Calculated properties

Within DFT (r2SCAN), orthorhombic Ca5 Ga6 Mg1 (space group Immm, No. 71) is found to have a nearest neighbours (Mg–Ga) of 2.79 Å, a nearest neighbours (Ga–Ga) of 2.81 Å and a nearest neighbours (Ca–Ga) of 3.01 Å.
Within r2SCAN+rVV10, tetragonal Bi2 Ga1 Sr1 (space group P4/mmm, No. 123) is found to have a nearest neighbours (Bi–Bi) of 3.45 Å and a nearest neighbours (Sr–Ga) of 3.45 Å.